Formula & Space group & System & Method & Result \\
\hline
Al2NP & P3m1 & +1% biaxial strain in the (0001) plane & DFT-PBEsol & atomic volume 15.2 Å³ per atom \\
W3Mo & R-3m & +2.4% biaxial strain in the (11-20) plane & DFT-PBE & N(E) within ~0.2 eV of E$_{F}$ 0.507 states/eV per atom; average v$_{F}$ 7.238 10⁵ m/s; strain energy per atom 27.12 meV per atom; average of the two in-plane principal stresses (tension taken as positive) 10.89 GPa \\